First-principles data

formula  space group  case  functional  d<sub>min</sub>(O-Cu) [Å]
Cu  Fm-3m, No. 225  Ag_Cu + O_i defect complex, cell with 108 lattice sites, defect–defect distance 4.03 Å, 1 bridging host atom, O 6-fold coordinated to Cu  DFT (r2SCAN)  1.96